{"compound": "Sn5Te6", "space_group": "R-3m", "method": "r2SCAN+rVV10", "bulk resistivity times mean free path along the axis where the product is largest [×10⁻¹⁶ Ω m²]": 41.8}
{"compound": "Ag2CaF8Ge", "space_group": "P2/m", "method": "r2SCAN meta-GGA", "V/N [Å3/atom]": 15}
{"compound": "VW", "space_group": "Imma", "method": "r2SCAN meta-GGA", "volume-specific absorption cross-section σ_abs/V of a small sphere in H₂O (400–700 nm) [μm²/μm³]": 11, "volume-specific absorption cross-section σ_abs/V of a small sphere in H₂O (700–1350 nm) [μm²/μm³]": 4.3}
{"compound": "Ag3Bi7S12", "space_group": "C2/m", "method": "r2SCAN with spin–orbit coupling", "r2SCAN+SOC band gap [eV]": 0.33}
{"compound": "Zr3Sn4Sb2", "space_group": "C2", "method": "r2SCAN meta-GGA", "V/N [Å3/atom]": 23}
{"compound": "FeO4Rb2Tl", "space_group": "I-4", "method": "r2SCAN+U", "in-plane (ab) hole effective mass [m0]": 17, "c-axis hole mass m_h,c [m0]": 35}
{"compound": "BaTe2", "space_group": "C2/m", "method": "r2SCAN+rVV10 shifted to the HSE06 gap", "refractive index at 589 nm normal to the ab plane": 2.58, "index of refraction for b-polarized light (589 nm)": 2.62, "refractive index n_a at 589 nm": 4.28}
{"compound": "brownmillerite-type Ca2FeMnO5", "method": "r2SCAN+U", "m_e* along c [m0]": 0.42, "effective electron mass in the a direction [m0]": 0.50}
{"compound": "In2K3O6Pd", "space_group": "C2/m", "method": "r2SCAN meta-GGA", "effective electron mass in the a direction [m0]": 8.4, "electron mass parallel to the b-axis [m0]": 14}
{"compound": "Cu2Na2Te4Ti", "space_group": "C2/m", "method": "r2SCAN+rVV10", "Cu 3d projected DOS at the Fermi level (states/eV per Cu atom)": 0.068, "Ti 3d projected DOS at the Fermi level (states/eV per Ti atom)": 0.44, "Te 5s projected DOS at the Fermi level (states/eV per Te atom)": 0.002, "Te 5p projected DOS at the Fermi level (states/eV per Te atom)": 0.15}
{"compound": "CInY2Zr", "space_group": "P4/mmm", "method": "r2SCAN meta-GGA", "imaginary part of the interband dielectric function at 3 eV": 14, "imaginary part of the interband dielectric function at 5 eV": 7.0}
{"compound": "CoLa2O6Pd", "space_group": "P21/c", "method": "r2SCAN+U", "electron effective mass m_n* (density of states) [m0]": 5.4, "N_c at 300 K [cm^-3]": 3.2e+20, "splitting between the lowest CB and the next like-spin CB [eV]": 0.00, "hole effective mass m_h* [m0]": 1.5, "hole density-of-states effective mass [m0]": 1.6, "300 K effective density of valence-band states N_V [cm^-3]": 5.1e+19}
{"compound": "Cu5ScZn2", "space_group": "P4/mmm", "method": "r2SCAN meta-GGA", "average interband ε₂ between 800 and 2500 nm": 31}
{"compound": "Ag6Br12In", "space_group": "R-3", "method": "r2SCAN+rVV10", "shear modulus μ [GPa]": 8.8, "elastic modulus [GPa]": 23.9, "negative ratio of transverse to axial strain": 0.36, "density [g/cm³]": 5.46, "hydrostatic bulk modulus [GPa]": 26.6, "universal elastic anisotropy index": 0.89}
{"compound": "Ca2K2O7Si2", "space_group": "P-31m", "method": "r2SCAN meta-GGA", "average QTAIM atomic volume of K [Å3]": 17.5, "average QTAIM atomic volume of Ca [Å3]": 11.5, "average QTAIM atomic volume of Si [Å3]": 2.9, "average QTAIM atomic volume of O [Å3]": 15.8}
{"compound": "C11H11ClN2O4", "space_group": "P21", "method": "r2SCAN+rVV10 shifted to the HSE06 gap", "direct absorption edge (α = 1 μm⁻¹) [eV]": 5.17, "calculated energy difference ΔE (absorption onset minus band gap) [eV]": 0.23, "direct absorption edge (α = 10 μm⁻¹) [eV]": 5.34, "direct-transition absorption coefficient α(589 nm) [per μm]": 0.00, "ideal solar cell efficiency η (thickness L = 0.5 μm, direct absorption) [%]": 0.0}